1. Mo (space group Im-3m), interstitial Cl at the ⟨100⟩ edge dislocation, Burgers vector ⟨100⟩, line along ⟨011⟩, glide plane (011), one defect per 8.9 Å of line: GGA-PBEsol dNN(Cl) at the dislocation core 2.42 angstrom, q_Löwdin(Cl) at the dislocation core 0.13 e, distance from the dislocation core center to the most stable site 1.2 angstrom, Voronoi excess volume of its most favourable core site before segregation 10.3 %